formula, space group, case, method, remark, result
Sr3Ca3GeO8, No. 12, -, PBEsol, doubtful, hole mass (harmonic mean over directions) 1.112 m_e
Ba2AgAuAs2, No. 187, -, TASK, -, calculated band gap 0.0 eV
K2Li2TiSe4, C2/m, -, r2SCAN+D3(BJ)-ATM, doubtful, hole mass (harmonic mean over directions) 0.461 m_e
MgAu2SiSe4, I-42m, -, HSE06, -, volume 25 Å³ per atom
Ni5Al, No. 65, "-4.5% uniaxial strain along [001], other dimensions held", r2SCAN, -, "density of states within about 0.2 eV of the Fermi level 0.740 states/eV per atom; spin polarisation near the Fermi level -49.87 %; largest spin moment on one atom 0.486 μB; energy relative to the unstrained cell 20.15 meV/atom; uniaxial stress, positive in tension -13.66 GPa"
RbFeF6, No. 166, on the lattice of RbRuF6, RS-DDH, -, net moment 0.4 μB per atom
alpha-VIr, Cmmm, -, PBEsol, -, density of states within about 0.2 eV of the Fermi level 0.679 states/eV per atom; mean Fermi velocity 2.760 10⁵ m/s; shear modulus (Hill average) 129.0 GPa; Young's modulus (Hill average) 338.8 GPa; Poisson's ratio (Hill average) 0.313; longitudinal speed of sound in a polycrystal 5.606 km/s
HfTi2Rh2NiAl3, No. 38, -, AM05, -, volume 15 Å³ per atom
MgSc2SnO6, No. 146, -, r2SCAN+D3(BJ)-ATM, -, mean electronic relative permittivity 3.987; long-wavelength refractive index (mean over directions) 1.997; birefringence (extraordinary less ordinary index) -0.054
Cu2GeS2Te, No. 44, -, PBEsol, -, bulk modulus 75 GPa
Mg4MnSe2Te3, No. 44, -, PET-OMat-S (machine-learned potential), not the ground state, volume 31 Å³ per atom
Ca3AlGaAs4, No. 5, -, MGGAC, -, mean electron mass 0.56 electron masses